According to r²SCAN, Sn2NaRbO3 (R32, no. 155) has an E_f of -1.56 eV atom⁻¹.

According to r²SCAN, PtMnTi2Sb2 (R3m, no. 160) has an E_f of -0.63 eV atom⁻¹.

Experimentally, MgI2 (P-3m1) has a formation enthalpy of -366.94 kJ/mol, or -1.2677 eV/atom (298 K). At the r2SCAN+rVV10 level, MgI2 (Pnnm, no. 58) shows an E_f of -1.16 eV atom⁻¹.

At the r2SCAN+rVV10 level, MnBe3Te4 (I-42m, no. 121) shows an E_f of -0.44 eV atom⁻¹.

According to r²SCAN, RbMn2AsTe (I4mm) has an E_f of -0.78 eV atom⁻¹.

At the r2SCAN+rVV10 level, Sn2Rb2O3 (I2_13, no. 199) shows an E_f of -1.62 eV atom⁻¹.

At the r²SCAN level, ScCsSiO4 (F-43m, no. 216) shows an E_f of -3.08 eV atom⁻¹.

According to r²SCAN, ReIr3 (R-3) has an E_f of -0.12 eV atom⁻¹.

According to GGA-PBE, NaTaH6 (P4/nbm) has an E_f of -0.07 eV atom⁻¹.

At the r²SCAN level, LiMgNiH6 (F-43m) shows an E_f of -0.20 eV atom⁻¹.

According to r2SCAN+U, K12Fe24O41 (P2/m) has an E_f of -1.71 eV atom⁻¹.

According to r²SCAN, ZnCa2Ge (Amm2, no. 38) has an E_f of -0.53 eV atom⁻¹.

In the lab, BaF2 (Fm-3m) shows a formation enthalpy of -1207.1 kJ/mol (298 K). At the r²SCAN level, BaF2 (P4_2/mnm, no. 136) shows an E_f of -4.03 eV atom⁻¹.

According to r2SCAN+U+rVV10, ordered W0.5Mo0.5Cl3 (P2/c, no. 13) has an E_f of -1.20 eV atom⁻¹.

At the r²SCAN level, PbMgF6 (R-3) shows an E_f of -2.76 eV atom⁻¹.

At the r²SCAN level, W2Pr2RaO10 (Ccce, no. 68) shows an E_f of -2.99 eV atom⁻¹.